Calculated properties

r²SCAN+rVV10 gives Ac2MgSiN4 [Pnma] a G of 56 GPa and a tensile modulus of 145 GPa.
an optimally tuned hybrid with spin-orbit coupling predicts that K2HgTe [Fm-3m] has a calculated energy gap of 2.5 eV.